Computed values

compound & symmetry & case & method & remark & result & experiment \\
\hline
trigonal Li2TeBr6 & #162 & - & HSE06+D3 & - & theoretical density 4.020 g cm⁻³; mean nearest-neighbour distance 2.709 Å; unit cell dimension a 6.758 Å; length of lattice vector c 6.484 Å; Br–neighbour distance averaged over the 3 closest atoms 2.723 Å & - \\
hexagonal Ru3Zn & #187 & +2% biaxial strain parallel to (10-10), zero out-of-plane strain & PET-OMat-S (machine-learned potential) & - & lowest ω_opt(Γ) (< 0 if imaginary) 80.35 cm^-1 & - \\
NbMo2 & Fd-3m & - & DFT-r2SCAN & - & DOS near EF (about ±0.4 eV) 1.011 states/eV per atom; highest zone-center phonon frequency of the computed cell 357.3 cm^-1 & - \\
cubic Y2RhPd & #225 & - & DFT-PBEsol & - & intrinsic resistivity at 300 K 8.4 micro-ohm cm & - \\
trigonal Se & #152 & -1% biaxial strain parallel to (0001) & SOGGA & - & theoretical E_gap 0.73 eV & unstrained Se (P3121): band gap 1.8 eV (0 K) \\
cubic Ti2WZn & #225 & - & rev-vdW-DF2 & - & DOS near EF (about ±0.2 eV) 0.982 states/eV per atom; average band velocity magnitude at EF 3.006 10⁵ m/s & - \\
HfPdSi & P-62m & - & PET-OMAD-S (machine-learned potential) & - & compression modulus 163 GPa & - \\
cubic Cs2NaInH6 & #225 & - & DFT-HSE06 & doubtful: it includes the strain energy of another functional's geometry & ΔEf -0.14 eV/atom & - \\
cubic NiGe & #198 & constrained to the NiSi lattice & DFT-r2SCAN & - & DOS near EF (about ±0.2 eV) 0.318 states/eV per atom & - \\
rhombohedral InRhF6 & #148 & - & r2SCAN+SOC & - & theoretical E_gap 2.15 eV & - \\
HfAuLi2 & F-43m & - & SCAN & - & ΔEf -0.35 eV/atom & - \\
orthorhombic Y2AlSi2 & #71 & -0.5% biaxial strain parallel to (001) & DFT (LDA) & - & theoretical E_gap 0.00 eV & - \\